DFT results

crystal & symmetry & case & method & work function [eV] & expt. \\
\hline
AgCoCu$_3$ & Imm2, orthorhombic & (010)-oriented surface, 3.7 Å thick layer & GGA-PBE & 4.6 & - \\
hcp Rh & P63/mmc & (10-11) surface, 8.2 Å film & GGA-PBEsol & 5.2 & Rh (Fm-3m): work function = 4.6 eV (photoelectric) \\